| Compound | System | Functional | Remark | E_surf (mean of both faces, relative to the crystal and free H2O at 0 K) [J m⁻²] | Energy of adsorption on the initially bare film, per H2O (negative when energetically favoured) [eV] |
|---|---|---|---|---|---|
| isolated slab with 6 metal-atom layers built from bulk ferroelectric Pca21 ZrO2 in the (010) orientation | polar along c, each face carrying 4 H2O per 27 Å² surface cell | PBEsol on r2SCAN+rVV10 geometries | the same calculation in r2SCAN+rVV10 missed its lab check | -1.00 | -1.133 |
| a free-standing (001) film of 6 cation layers cut from monoclinic (P21/c) HfO2 | with 2 H2O taken up on each face per 26 Å² cell | LDA on r2SCAN+rVV10 geometries | the same calculation in r2SCAN+rVV10 missed its lab check | -0.41 | -1.970 |